DFT results

[LDA] YSc7N8 in R-3m, no. 166 (remark: doubtful: it includes the strain energy of another functional's geometry): formation enthalpy = -2.33 eV per atom